{"formula": "(La, V) co-doped monoclinic Hf₀.₅Zr₀.₅O₂ (P21/c) with 9.38% La and 9.38% V on the cation sites", "case": "zero stress, one Hf₁₃Zr₁₃La₃V₃O₆₄ special quasirandom structure (SQS)", "xc": "PBEsol", "remark": "not checked against measurements", "mean optical permittivity": 5.46}
{"formula": "(Y, P) co-doped monoclinic HfO₂ (P21/c) with 3.12% Y and 3.12% P on the cation sites", "case": "zero stress, one Hf₃₀YPO₆₄ special quasirandom structure (SQS)", "xc": "PBEsol", "remark": "not checked against measurements", "mean optical permittivity": 4.82}
{"formula": "monoclinic Hf₀.₅Zr₀.₅O₂:Se (P21/c, Se on 6.25% of anion sites)", "case": "zero stress, one Hf₁₆Zr₁₆O₆₀Se₄ special quasirandom structure (SQS)", "xc": "r2SCAN+rVV10", "remark": "not checked against measurements", "mean optical permittivity": 5.42}
{"formula": "P42/nmc-phase Hf₀.₇₅Zr₀.₂₅O₂ whose cation sites are 12.5% Y and whose O sites are 3.12% vacant, the vacancies compensating the dopant", "case": "zero stress, one Hf₂₁Zr₇Y₄O₆₂ special quasirandom structure (SQS)", "xc": "r2SCAN+rVV10", "remark": "not checked against measurements", "mean optical permittivity": 4.73}
{"formula": "polar orthorhombic (Pca21) HfO2 with Eu on 18.8% of the cation sites and compensating vacancies on 4.69% of the O sites", "case": "stress-free, one quasi-random Hf26Eu6O61 cell", "xc": "PBEsol", "remark": "not checked against measurements; the polar phase is strongly distorted; a more distorted form of the stress-free polar phase is lower", "mean optical permittivity": 4.96}
{"formula": "polar orthorhombic (Pca21) Hf₀.₅Zr₀.₅O₂ with La on 6.25% of the cation sites and H on 3.12% of the anion sites", "case": "zero stress, one Hf₁₅Zr₁₅La₂O₆₂H₂ special quasirandom structure (SQS)", "xc": "r2SCAN+rVV10", "remark": "not checked against measurements", "mean optical permittivity": 4.90}
{"formula": "polar orthorhombic (Pca21) HfO₂ with Al on 6.25% of the cation sites and H on 3.12% of the anion sites", "case": "zero stress, one Hf₃₀Al₂O₆₂H₂ special quasirandom structure (SQS)", "xc": "r2SCAN+rVV10", "remark": "not checked against measurements", "mean optical permittivity": 4.69}
{"formula": "cerium-doped tetragonal-phase HfO₂ (P42/nmc), doping level 12.5% of cation sites", "case": "epitaxial constraint: polar phase (001), biaxial strain -2%, orientation of lowest energy for this phase, 1 SQS, Hf₂₈Ce₄O₆₄", "xc": "r2SCAN", "remark": "not checked against measurements; the tetragonal cell is distorted, and is tetragonal only on average; the cell is held, and may deform if free", "mean optical permittivity": 4.98}
{"formula": "monoclinic Hf₀.₅Zr₀.₅O₂:S (P21/c, S on 1.56% of anion sites)", "case": "zero stress, one Hf₁₆Zr₁₆O₆₃S special quasirandom structure (SQS)", "xc": "LDA", "remark": "not checked against measurements", "mean optical permittivity": 5.29}
{"formula": "tetragonal (P42/nmc) HfO2 with La on 6.25% of the cation sites and compensating vacancies on 1.56% of the O sites, with the dopants filling adjacent cation planes in turn, normal to the polar phase's c axis", "case": "stress-free, Hf30La2O63 cell", "xc": "r2SCAN", "remark": "not checked against measurements; the tetragonal cell is distorted, and is tetragonal only on average", "mean optical permittivity": 4.71}
{"formula": "monoclinic (P21/c) Hf0.5Zr0.5O2 with Ba on 6.25% of the cation sites and Nb on 12.5% of the cation sites", "case": "stress-free, one quasi-random Hf13Zr13Nb4Ba2O64 cell", "xc": "LDA", "remark": "not checked against measurements", "mean optical permittivity": 5.37}
{"formula": "Hf₀.₇₅Zr₀.₂₅O₂:Gd (Pca2₁, 12.5% cation-site substitution, 3.12% of O sites vacant for charge balance)", "case": "zero stress, one Hf₂₁Zr₇Gd₄O₆₂ special quasirandom structure (SQS)", "xc": "PBEsol", "remark": "not checked against measurements", "mean optical permittivity": 5.09}
{"formula": "monoclinic P21/c Hf₀.₂₅Zr₀.₇₅O₂ doped with 3.12% Ti on the cation sites", "case": "zero stress, one Zr₂₄Hf₇TiO₆₄ special quasirandom structure (SQS)", "xc": "LDA", "remark": "not checked against measurements", "mean optical permittivity": 5.30}
{"formula": "(Sr, Ta) co-doped monoclinic HfO₂ (P21/c) with 6.25% Sr and 12.5% Ta on the cation sites", "case": "zero stress, one Hf₂₆Ta₄Sr₂O₆₄ special quasirandom structure (SQS)", "xc": "HSE06", "remark": "not checked against measurements", "mean optical permittivity": 4.31}